DFT results

We ran DFT-LDA on KAlSiO4 in I-4, no. 82 ((001)-plane biaxial strain: -1.5%) and found that its mean electron mass is 0.50 electron masses.

When Kr in P6_3/mmc, no. 194 (uniaxial strain ∥ [1-100]: +2%) is calculated with TASK, the mean electron mass is 0.54 electron masses. Measurements on unstrained Kr (solid, Fm-3m) find an electron mass of 0.5 m_e (from Wannier series of methyl iodide impurity, impurity absorption spectra).

When K2TlPO4 in Imm2, no. 44 ((001)-plane biaxial strain: -1.5%) is calculated with r2SCAN meta-GGA, the mean electron mass is 1.10 electron masses.

When ilmenite-type MgGeO3 in R-3 (+1% uniaxial strain along [0001]) is calculated with r2SCAN meta-GGA, the mean electron mass is 0.35 electron masses.

We ran SCAN+rVV10 on 2H-CuAlO2 in P63/mmc (+1.5% biaxial strain in the (10-10) plane, other dimensions held) and found that its mean electron mass is 0.67 electron masses.

We ran LDA (VWN) on SiSe2 in P-3m1, no. 164 ((0001)-plane biaxial strain: +2.25%) and found that its mean electron mass is 0.32 electron masses.

We ran DFT (PBEsol) on Al4PAsSb2 in I-42m, no. 121 and found that its mean electron mass is 0.31 electron masses.

When Mg2Sb2O7 in C2/m, no. 12 is calculated with HSE06 hybrid DFT, the mean electron mass is 0.37 electron masses.

We ran r2SCAN+D3(BJ) on C4Br4S3 in P-1, no. 2 (at 2 GPa) and found that its mean electron mass is 1.23 electron masses.

We ran GLLB-SC on Cd5ZnSTe5 in Pmm2, no. 25 and found that its mean electron mass is 0.09 electron masses.

When K3Rb3H4F2 in C2 is calculated with r2SCAN+D4+SOC, the mean electron mass is 0.65 electron masses.

We ran DFT (PBEsol) on AgBC4N4 in P-43m, no. 215 (+1.6% [001] uniaxial strain, lateral dimensions fixed) and found that its mean electron mass is 2.74 electron masses.

We ran HSE06+D3 on C5FeO5 in C2/c, no. 15 (at 2 GPa) (remark: doubtful: two programs disagree under rVV10) and found that its mean electron mass is 3.29 electron masses.

When C10H12O8 in P-1 (at 6 GPa) is calculated with r2SCAN+D3(BJ), the mean electron mass is 3.61 electron masses.

We ran r2SCAN meta-GGA on Rb2SrSn2Se4 in C2/m, no. 12 (with the lattice vectors of Rb2SrSn2S4) and found that its mean electron mass is 0.31 electron masses.

We ran N12-SX on RbLi2BrCl2 in Immm, no. 71 (uniaxial strain ∥ [010]: +0.8%) and found that its mean electron mass is 0.41 electron masses.

We ran r2SCAN+D4 on CO2 in Pbcn, no. 60 (at 4 GPa) and found that its mean electron mass is 0.75 electron masses.

We ran r2SCAN+D3(BJ) on Mg2SnGeS6 in R3, no. 146 and found that its mean electron mass is 0.65 electron masses.

When Li2YAsO4 in P2/m, no. 10 is calculated with r2SCAN meta-GGA (remark: doubtful), the mean electron mass is 0.63 electron masses.

When Mg2HfGeO6 in R3, no. 146 (uniaxial strain ∥ [0001]: +1.2%) is calculated with SCAN, the mean electron mass is 0.48 electron masses.

We ran r2SCAN meta-GGA on chalcopyrite CuGaTe2 (uniaxial strain ∥ [100]: +3%) and found that its mean electron mass is 0.07 electron masses.

When Be4ZnSe5 in I-4m2, no. 119 is calculated with mBEEF, the mean electron mass is 0.42 electron masses.

When CsKPdSi2 in P-6m2, no. 187 is calculated with DFT-LDA, the mean electron mass is 0.34 electron masses.

We ran r2SCAN meta-GGA on Ba2CdS3 in Pnma, no. 62 and found that its mean electron mass is 0.68 electron masses.

We ran r2SCAN meta-GGA on Al5GaPBi2Sb3 in Cm and found that its mean electron mass is 0.07 electron masses.

We ran HSE06 hybrid DFT on CaZrSeO6 in P312, no. 149 ((11-20)-plane biaxial strain: -0.8%) and found that its mean electron mass is 0.56 electron masses.

We ran rVV10 on Sn2H2Cl4 in P21/c and found that its mean electron mass is 1.38 electron masses.

When SiCl4 in I-43m, no. 217 (at 1.5 GPa) is calculated with r2SCAN+rVV10, the mean electron mass is 0.77 electron masses.

We ran DFT (PBEsol) on NiCr2SnO6 in R3, no. 146 and found that its mean electron mass is 3.48 electron masses.

When B7NAs6 in I-4m2 is calculated with AK13, the mean electron mass is 0.40 electron masses.

When ordered Cd0.5Mg0.5Se in Cmc2_1, no. 36 is calculated with DFT (PBEsol), the mean electron mass is 0.11 electron masses.

We ran MVS on MgSe in R-3m, no. 166 and found that its mean electron mass is 0.28 electron masses.